Simulation summary

Calculations on VPd$_{9}$Zn$_{2}$ [No. 123] with PBEsol yield a mean density of states in a window of roughly ±0.4 eV centred on E$_{F}$ of 0.876 states/eV per atom.